Calculated properties

## bare TiN(100) surface, reaction ZrCp(NMe2)3 → Zr(C5H5)(NMe2)2* + NMe2* (ZrCp(NMe2)3 = (cyclopentadienyl)tris(dimethylamido)zirconium) at a full inhibitor layer of aniline (bound by aniline → C6H6N* + ½ H2; 4.5 per nm²), supercell area 1.78 nm², p_gas = 10 Pa
transition-state theory on r²SCAN+rVV10 results
remark: not checked against measurements; from a constrained structure, not a true saddle; its electronic state is in doubt; the final products' energy is unknown; the inhibitors move aside, over an unknown barrier; with estimated vibrations
log10(net TOF / s⁻¹) at 150 °C, without competing reactions: -57.8
log10(net TOF / s⁻¹) at 250 °C, without competing reactions: -48.1
log10(net TOF / s⁻¹) at 350 °C, without competing reactions: -41.5

## bare Ru(0001), reaction [C6H17N2Si]* + Ru(cymene)(chd) → [C6H17N2Si]Ru(cymene)* + chd (Ru(cymene)(chd) = (1,3-cyclohexadiene)(p-cymene)ruthenium) at a full inhibitor layer of bis(dimethylamino)dimethylsilane (bound by SiMe2(NMe2)2 → SiC6H17N2* + ½ H2; 1.9 per nm²), 1.57 nm² cell, gas at 10 Pa
transition-state theory on rev-vdW-DF2//r²SCAN+rVV10 results
remark: not checked against measurements; no saddle was found; the products lie above the transition state; with estimated vibrations
log10(net TOF / s⁻¹) at 150 °C, without competing reactions: -29.7
log10(net TOF / s⁻¹) at 250 °C, without competing reactions: -23.7
log10(net TOF / s⁻¹) at 350 °C, without competing reactions: -19.6

## amorphous HfO2 surface with an OH density of 6.7 nm⁻², reaction O-H* + HfCpCl3 → O-HfCl3* + CpH (HfCpCl3 = trichloro(cyclopentadienyl)hafnium) at a full inhibitor layer of acetylacetone (enol) (bound by Hacac + OH* → C5H7O2* + H2O; 3.3 per nm²), supercell area 1.19 nm², p_gas = 10 Pa
transition-state theory on r²SCAN+rVV10 results
remark: not checked against measurements; a surface atom is drawn up, over an unknown barrier; an unconfirmed saddle; one patch of a glass that a learned potential made; with estimated vibrations
log10(net TOF / s⁻¹) at 150 °C, without competing reactions: -21.4
log10(net TOF / s⁻¹) at 250 °C, without competing reactions: -17.7
log10(net TOF / s⁻¹) at 350 °C, without competing reactions: -15.1

## amorphous SiO2 with 4.1 OH per nm², reaction O-H* + MoCl5 → O-MoCl4* + HCl at a full inhibitor layer of (dimethylamino)dimethyl(octyl)silane (bound by SiMe2(nOct)(NMe2) + H* → SiC10H23* + C2H7N; 2.8 per nm²), less one molecule per cell,, 1.45 nm² cell, gas at 10 Pa
transition-state theory on HSE06-D3(BJ)//r²SCAN+rVV10 results
remark: not checked against measurements; one patch of a glass that a learned potential made; the reference layer relaxed to a lower form; the slab has a lower form; with estimated vibrations
log10(net TOF / s⁻¹) at 250 °C, without competing reactions: -0.8
log10(net TOF / s⁻¹) at 400 °C, without competing reactions: -1.1
log10(net TOF / s⁻¹) at 550 °C, without competing reactions: -1.3